Computed values

crystal; case; functional; remark; ΔQ relative to Ta self-diffusion (ΔEm − Eb, vacancy mechanism, Eb > 0 for attraction) [eV]
substitutional indium on an tantalum site in a-Cu50Ta50; arithmetic mean over sites; PBEsol on r²SCAN geometries; "the same calculation in r2SCAN missed its lab check; a learned potential made the glass; only 2 sites gave a value; sites were chosen for an easy hop of the host's atom"; -0.69
substitutional iridium on an tantalum site in a-Ta2N; arithmetic mean over sites; RPBE on r²SCAN geometries; "not checked against measurements; a learned potential made the glass; other atoms move most in some hops; some hops don't start from their lowest state; only 1 site gave a value; sites were chosen for an easy hop of the host's atom"; -1.84